KLiCrCl6 (No. 5) by r²SCAN+U+rVV10 -> principal EFG component Vzz at the K site -1.22 ×10²¹ V/m², EFG asymmetry parameter η at the K site 0.02, magnitude of CQ(K) 1.78 MHz, highest NQR transition frequency for K 0.888 MHz, principal EFG component Vzz at the Li site -0.024 ×10²¹ V/m², EFG asymmetry parameter η at the Li site 0.11